First-principles data

[DFT (r2SCAN)] melt-quenched amorphous InGaZnO₄ (quench rate 3 K/ps), Zn atom (bonded to 5 O; 3.82 Å from the defect) at an O vacancy (charge +2; the missing O was bonded to 2 In, 1 Ga and 1 Zn; nearest metals In at 2.4 Å, In at 2.5 Å, Zn at 2.5 Å, Ga at 2.9 Å and Ga at 3.4 Å) (remark: not checked against measurements; a learned potential made the glass; without the cell's charged background, about 0.2 eV higher per unit of positive charge; with the core hole its sign may differ): Zn 1s BE shift (initial state only) vs. mean Zn BE of the defect-free film = -0.26 eV, defect-induced initial-state shift in the Zn 1s binding energy of the same atom = -0.19 eV